DFT results

With r²SCAN, we obtain for B on C's site at the Si core of the basal 30° Shockley partial in SiC (P63mc) (4H polytype, Burgers vector 1/3⟨1-100⟩, line along ⟨11-20⟩, glide plane (0001), core structure: glide set, with its core atoms paired along the line, one defect per 12.3 Å of line) a shortest interatomic distance to B at the core in charge state -1 of 1.9 Å, a Loewdin partial charge of the boron atom at the dislocation core, for overall defect charge -1 of -1.11 e, a lowest-energy site to core center distance (q = -1) of 2.8 Å and an excess Voronoi volume of its most stable site in the clean dislocation core, for charge state -1 of 7.5 %.
With r²SCAN, we obtain for B on Si's site at the 30° Shockley partial in Si (Fd-3m) (Burgers vector 1/6⟨112⟩, line along ⟨110⟩, glide plane (111), core structure: glide set, with its core atoms paired along the line, one defect per 15.4 Å of line) a nearest-neighbour distance of B in the bulk, charge state -1 of 2.08 Å and a Löwdin atomic charge on B in the bulk (q = -1) of -0.76 e.